Simulation summary

Calculations on ZrRu4Al3 (P4/mmm) with DFT-PBEsol yield an elastic stiffness c33 of 340.8 GPa, an elastic stiffness c44 of 103.1 GPa, a ν_VRH of 0.296, a longitudinal sound velocity vl (polycrystalline) of 6.381 km s⁻¹, a transverse wave speed cT in a polycrystalline solid of 3.433 km s⁻¹ and a Debye temperature from elastic constants of 471.9 K.
With DFT-PBEsol, we obtain for Pb7 S5 Se1 Te1 (#160) an elastic stiffness c33 of 80.09 GPa, an elastic stiffness c44 of 49.23 GPa, a ν_VRH of 0.266, a longitudinal sound velocity vl (polycrystalline) of 3.515 km s⁻¹, a transverse wave speed cT in a polycrystalline solid of 1.985 km s⁻¹ and a Debye temperature from elastic constants of 219.0 K.
With DFT (LDA), we obtain for Zn2GeSiP4 (I-4) an elastic stiffness c33 of 144.4 GPa, an elastic stiffness c44 of 73.68 GPa, a ν_VRH of 0.245, a longitudinal sound velocity vl (polycrystalline) of 6.561 km s⁻¹, a transverse wave speed cT in a polycrystalline solid of 3.814 km s⁻¹ and a Debye temperature from elastic constants of 474.4 K.
Calculations on Al1 Ga2 Pd4 Sc1 (#123) with DFT-PBEsol yield an elastic stiffness c33 of 171.0 GPa, an elastic stiffness c44 of 71.05 GPa, a ν_VRH of 0.379, a longitudinal sound velocity vl (polycrystalline) of 4.870 km s⁻¹, a transverse wave speed cT in a polycrystalline solid of 2.152 km s⁻¹ and a Debye temperature from elastic constants of 294.0 K.
With DFT-PBEsol, we obtain for As1 B1 In3 Sb3 (#160) an elastic stiffness c33 of 112.5 GPa, an elastic stiffness c44 of 22.91 GPa, a ν_VRH of 0.304, a Vickers hardness (empirical model) of 3.545 GPa, a longitudinal sound velocity vl (polycrystalline) of 3.803 km s⁻¹ and a transverse wave speed cT in a polycrystalline solid of 2.019 km s⁻¹.
With DFT-HSE06, we obtain for Ca2 Si1 Sr1 (#123) an elastic stiffness c33 of 38.44 GPa, an elastic stiffness c44 of 15.75 GPa, a ν_VRH of 0.222, a longitudinal sound velocity vl (polycrystalline) of 4.349 km s⁻¹, a transverse wave speed cT in a polycrystalline solid of 2.599 km s⁻¹ and a Debye temperature from elastic constants of 262.3 K.
Calculations on CsRb2TcO4 (I-4) with HISS yield an elastic stiffness c33 of 24.25 GPa, an elastic stiffness c44 of 10.12 GPa, a ν_VRH of 0.352, a longitudinal sound velocity vl (polycrystalline) of 3.067 km s⁻¹, a transverse wave speed cT in a polycrystalline solid of 1.465 km s⁻¹ and a Debye temperature from elastic constants of 173.2 K.
With DFT-PBEsol, we obtain for Au1 Ni2 Zn3 (#123) an elastic stiffness c33 of 169.2 GPa, an elastic stiffness c44 of 60.69 GPa, a ν_VRH of 0.372, a longitudinal sound velocity vl (polycrystalline) of 4.436 km s⁻¹, a transverse wave speed cT in a polycrystalline solid of 2.002 km s⁻¹ and a Debye temperature from elastic constants of 287.3 K.
With DFT-PBEsol, we obtain for Ti3Zn2In (P4/mmm) an elastic stiffness c33 of 166.0 GPa, an elastic stiffness c44 of 95.59 GPa, a ν_VRH of 0.294, a longitudinal sound velocity vl (polycrystalline) of 5.355 km s⁻¹, a transverse wave speed cT in a polycrystalline solid of 2.893 km s⁻¹ and a Debye temperature from elastic constants of 381.2 K.
With DFT-PBEsol, we obtain for Al2 Pt1 Ru3 Ti2 (#119) an elastic stiffness c33 of 390.1 GPa, an elastic stiffness c44 of 123.8 GPa, a ν_VRH of 0.270, a longitudinal sound velocity vl (polycrystalline) of 6.368 km s⁻¹, a transverse wave speed cT in a polycrystalline solid of 3.573 km s⁻¹ and a Debye temperature from elastic constants of 493.4 K.
Calculations on Ag2 Al1 Y3 (#164) with DFT-PBEsol yield an elastic stiffness c33 of 129.0 GPa, an elastic stiffness c44 of 27.96 GPa, an isotropically averaged Drude plasma energy of 2.614 eV, a ħω_p,ab of 2.820 eV, a bare c-axis plasma frequency ωp,c of 2.146 eV and a directionally averaged resistivity–mean free path product of 26.30 10⁻¹⁶ Ω m².
With DFT-PBEsol, we obtain for As2 Ba1 Cu2 La1 (#164) an elastic stiffness c33 of 114.0 GPa, an elastic stiffness c44 of 40.94 GPa, an isotropically averaged Drude plasma energy of 2.566 eV, a ħω_p,ab of 3.068 eV, a directionally averaged resistivity–mean free path product of 22.74 10⁻¹⁶ Ω m² and a bulk resistivity × MFP, basal plane of 16.22 10⁻¹⁶ Ω m².
Calculations on ZrTi2AlB (P4/mmm) with DFT-HSE06 yield an elastic stiffness c33 of 336.6 GPa, an elastic stiffness c44 of 81.13 GPa, a ν_VRH of 0.193, a longitudinal sound velocity vl (polycrystalline) of 7.881 km s⁻¹, a transverse wave speed cT in a polycrystalline solid of 4.863 km s⁻¹ and a Debye temperature from elastic constants of 625.4 K.
With DFT-HSE06, we obtain for C4 Cr2 Si1 Zr1 (#156) an elastic stiffness c33 of 332.4 GPa, an elastic stiffness c44 of 8.27 GPa and a ν_VRH of 0.419.
Calculations on Gd6 O12 Te1 (#148) with DFT-r2SCAN yield an elastic stiffness c33 of 251.8 GPa, an elastic stiffness c44 of 72.87 GPa, a highest spin magnetic moment among all atomic sites of 6.901 Bohr magnetons, a ν_VRH of 0.297, a longitudinal sound velocity vl (polycrystalline) of 5.574 km s⁻¹ and a transverse wave speed cT in a polycrystalline solid of 2.995 km s⁻¹.
Calculations on Al1 In5 Ir4 Ni2 (#139) with DFT-PBEsol yield an elastic stiffness c33 of 192.4 GPa, an elastic stiffness c44 of 85.76 GPa, a ν_VRH of 0.359, a longitudinal sound velocity vl (polycrystalline) of 4.385 km s⁻¹, a transverse wave speed cT in a polycrystalline solid of 2.057 km s⁻¹ and a Debye temperature from elastic constants of 276.4 K.
Calculations on Mg1 Rh5 (#155) with DFT-PBEsol yield an elastic stiffness c33 of 407.3 GPa, an elastic stiffness c44 of 80.34 GPa, a ν_VRH of 0.313, a longitudinal sound velocity vl (polycrystalline) of 5.800 km s⁻¹, a transverse wave speed cT in a polycrystalline solid of 3.027 km s⁻¹ and a Debye temperature from elastic constants of 420.2 K.
Calculations on Ga1 Hf1 Pt2 (#194) with DFT-HSE06 yield an elastic stiffness c33 of 338.5 GPa, an elastic stiffness c44 of 63.69 GPa, a ν_VRH of 0.332, a longitudinal sound velocity vl (polycrystalline) of 4.392 km s⁻¹, a transverse wave speed cT in a polycrystalline solid of 2.204 km s⁻¹ and a Debye temperature from elastic constants of 286.1 K.
Calculations on CdLa2N2 (I4/mmm) with DFT-PBEsol yield an elastic stiffness c33 of 131.6 GPa, an elastic stiffness c44 of 67.17 GPa, an isotropically averaged Drude plasma energy of 3.637 eV, a ħω_p,ab of 2.932 eV, a bare c-axis plasma frequency ωp,c of 4.743 eV and a directionally averaged resistivity–mean free path product of 22.46 10⁻¹⁶ Ω m².
Calculations on Sc1 Zn1 Zr1 (#129) with DFT-HSE06 yield an elastic stiffness c33 of 109.7 GPa, an elastic stiffness c44 of 77.69 GPa, a ν_VRH of 0.256, a longitudinal sound velocity vl (polycrystalline) of 5.253 km s⁻¹, a transverse wave speed cT in a polycrystalline solid of 3.010 km s⁻¹ and a Debye temperature from elastic constants of 361.8 K.
With DFT-HSE06, we obtain for Bi1 La1 Ni1 (#194) an elastic stiffness c33 of 96.42 GPa, an elastic stiffness c44 of 40.76 GPa, a ν_VRH of 0.337, a longitudinal sound velocity vl (polycrystalline) of 3.585 km s⁻¹, a transverse wave speed cT in a polycrystalline solid of 1.779 km s⁻¹ and a Debye temperature from elastic constants of 204.0 K.
With DFT-r2SCAN, we obtain for LaTeSe2O (P4/nmm) an elastic stiffness c33 of 92.96 GPa, an elastic stiffness c44 of 19.81 GPa, a ν_VRH of 0.297, a longitudinal sound velocity vl (polycrystalline) of 4.115 km s⁻¹, a transverse wave speed cT in a polycrystalline solid of 2.209 km s⁻¹ and a Debye temperature from elastic constants of 254.7 K.
Calculations on Mo2 Nb1 Sb1 (#131) with DFT-PBEsol yield an elastic stiffness c33 of 373.7 GPa, an elastic stiffness c44 of 93.95 GPa, a ν_VRH of 0.292, a longitudinal sound velocity vl (polycrystalline) of 6.012 km s⁻¹, a transverse wave speed cT in a polycrystalline solid of 3.258 km s⁻¹ and a Debye temperature from elastic constants of 423.4 K.
Calculations on C1 F1 K1 O3 Sr1 (#187) with DFT-PBEsol yield an elastic stiffness c33 of 107.7 GPa, an elastic stiffness c44 of 15.86 GPa, a ν_VRH of 0.298, a longitudinal sound velocity vl (polycrystalline) of 5.085 km s⁻¹, a transverse wave speed cT in a polycrystalline solid of 2.725 km s⁻¹ and a Debye temperature from elastic constants of 360.1 K.